{"compound": "gas-phase dissociative ionization e⁻ + NbPhCl4 → NbPhCl3⁺ + Cl + 2 e⁻", "method": "r2SCAN-D4//ωB97X-D3(BJ)", "remark": "not checked against measurements", "reaction threshold energy from thermochemistry at 0 K [eV]": 10.18}